Computed values

[r2SCAN] F at an interstitial site in low-density amorphous InGaZnO4, ρ = 5.24 g cm⁻³, Q = -1, fluoride ion, CN = 2, F–Ga/F–Zn distances 1.85/2.17 Å (remark: a learned potential made the glass): maximum harmonic wavenumber ν̃_max of the defect atoms, host held fixed = 480 cm-1, Bader partial charge on that fluorine = -0.80 e
[r2SCAN] one added water molecule (whole or as two hydroxyls) in amorphous In-Zn oxide (In:Zn = 2:1), charge 0, as two hydroxyls, with O bonded to Zn at 1.94 Å, In at 2.24 Å, and O bonded to Zn at 2.10 Å, In at 2.21 Å, In at 2.25 Å (remark: a learned potential made the glass): maximum harmonic wavenumber ν̃_max of the defect atoms, host held fixed = 3543 cm-1, mean Bader charge on those oxygen atoms = -1.29 e